{"compound": "RaYbF5", "space_group": "C2/c", "method": "DFT-r2SCAN", "ΔEf [eV/atom]": -4.14}
{"compound": "Sc3Ru4In", "space_group": "R-3m", "method": "DFT-r2SCAN", "avg. Bader vol. (Sc) [Å^3]": 9.9, "avg. Bader vol. (Ru) [Å^3]": 21.2, "avg. Bader vol. (In) [Å^3]": 16.0}